Calculated properties

Crystal  System  Functional  Remark  Largest free energy barrier at 80 °C measured from the reactants or any preceding minimum [kJ mol⁻¹]  Common logarithm of the transition-state theory (TST) rate per bond per second in 1 molar etchant at 80 °C
the aqueous cleavage of the Si-Ge bond of Si(GeH3)3-GeH3 (a cluster model of SiGe) by HF2⁻  3 further explicit waters, etchant at 1 mol/L, associative path  ωB97M-V/SMD//B3LYP-D4  this method missed its lab check; the change with temperature is unreliable; ωB97M-V's barriers for Ge and SiGe are far above those from measured etch rates  108.2  -3.1